Simulation summary

With rev-vdW-DF2, we obtain for one In atom in Mo(110) (substitutional site, top surface layer) (remark: this method missed its lab check on pure metals) a formation energy of substitutional In at the Mo site relative to InH3(g) − 3/2 H2(g) and Mo(s) of -3.28 eV and a segregation energy relative to the equivalent site 4.4 Å below the surface (negative if this site is favored) of -2.19 eV.

Calculations on substitutional Cl at the Ru site 4.2 Å below the Al/Ru-terminated RuAl(110) surface with RPBE on rescaled rev-vdW-DF2 geometries (remark: the same calculation in rev-vdW-DF2 missed its lab check on pure metals) yield an E_f(Cl_Ru) vs. HCl(g) − 0.5 H2(g) and solid Ru of 3.85 eV.

With r2SCAN+rVV10 on rescaled rev-vdW-DF2 geometries, we obtain for substitutional Ti at the Si site 3.0 Å below the Co/Si-terminated CoSi(100) surface (remark: the same calculation in rev-vdW-DF2 missed its lab check on pure metals; the slab may have a lower magnetic state; the clean slab may be magnetic) a ΔE_sub (Ti from Ti(s), Si to Si(s)) of 0.22 eV.

Calculations on the B_Al defect 4.7 Å below the Al(111) surface (B does not stay on-site when relaxed) with BEEF-vdW on rescaled rev-vdW-DF2 geometries (remark: the same calculation in rev-vdW-DF2 missed its lab check on pure metals) yield a formation energy of substitutional B at the Al site relative to BH3(g) − 3/2 H2(g) and Al(s) of 1.04 eV.